Simulation summary

* CrPt7 (P-1): r²SCAN density of states N(E) averaged over approximately EF ± 0.4 eV 1.163 states/eV per atom, spin polarization near the Fermi level 30.06 %, largest atomic spin magnetic moment 2.994 μB
* ZrRh6Ga (P4/mmm): PET-OMAD-S (machine-learned potential) volume 14.2 Å³ per atom